Compound; Space group; Method; Elastic constant C44 [GPa]; Poisson's ratio (Hill average); Longitudinal speed of sound in a polycrystal [km/s]; Transverse speed of sound in a polycrystal [km/s]; Elastic Debye temperature [K]
HfTiVN₃; P3m1; PET-OMAD-S (machine-learned potential); 185.1; 0.271; 7.026; 3.940; 611.1
La₃FeAl₂O₉; P4/mmm; CHGNet 0.3.0 (machine-learned potential); 89.92; 0.289; 6.745; 3.671; 540.6